Simulation summary

Compound & System & Method & Remark & Result \\
\hline
alpha-GaN & H interstitial, defect charge +1, concentration 1e20 cm⁻³, carrier-phonon scattering not included & PBEsol (partly with r²SCAN force constants) + T-matrix and Boltzmann transport & the same calculation in r2SCAN missed its lab check on dopants that give free carriers; the defect's scattering is probably a little low; rough, as an atom is too loosely held to be harmonic & mean phonon-defect scattering rate from the force-constant change alone (1 THz) 1.2 ns⁻¹; mean phonon-defect scattering rate from the force-constant change alone (1.5 THz) 11 ns⁻¹; mean phonon-defect scattering rate from the force-constant change alone (2 THz) 93 ns⁻¹; mean phonon-defect scattering rate from the force-constant change alone (3 THz) 110 ns⁻¹; mean phonon-defect scattering rate from the force-constant change alone (4 THz) 61 ns⁻¹; mean phonon-defect scattering rate from the force-constant change alone (6 THz) 54 ns⁻¹ \\
4H-SiC & substitutional Co impurity at the Si site, 4H, Si(h) site, charge state -2, 3 unpaired electrons, free-carrier scattering neglected, defect concentration 1×10²⁰ cm⁻³ & r²SCAN + T-matrix and Boltzmann transport & this method missed its lab check on dopants that give free carriers; the defect's scattering is probably a little low; leaves out scattering by the defect's spin or reorientation & mean phonon-defect scattering rate from the force-constant change alone (2 THz) 0.066 ns⁻¹; mean phonon-defect scattering rate from the force-constant change alone (3 THz) 0.34 ns⁻¹; mean phonon-defect scattering rate from the force-constant change alone (4 THz) 1.2 ns⁻¹; mean phonon-defect scattering rate from the force-constant change alone (6 THz) 11 ns⁻¹; mean phonon-defect scattering rate from the force-constant change alone (8 THz) 100 ns⁻¹; mean phonon-defect scattering rate from the force-constant change alone (12 THz) 81 ns⁻¹ \\